DFT results

compound & symmetry & functional & κ$_{ph}$,a (300 K, r2SCAN BTE) [W/mK] & κ$_L$ along b at 300 K (r2SCAN, phonon BTE) [W/mK] & κ$_L$ along c at 300 K (r2SCAN-BTE) [W/mK] & thermal-conductivity-weighted median phonon mean free path at 300 K from r2SCAN BTE calculations [nm] & isotopically pure average lattice thermal conductivity at 300 K (r2SCAN, BTE) [W/mK] & relative weight of four-phonon processes in the scattering of heat-conducting phonons at 300 K (r2SCAN Boltzmann transport) [%] \\
\hline
Ca$_2$Ge$_3$O$_8$ & C2/m & r2SCAN+rVV10 & 8.18 & 6.87 & 11.32 & 47.6 & 8.63 & 5.1 \\
CaPb$_2$O$_3$ & Pnma & r2SCAN meta-GGA & 1.77 & 7.18 & 2.18 & 23.4 & 3.73 & 8.1 \\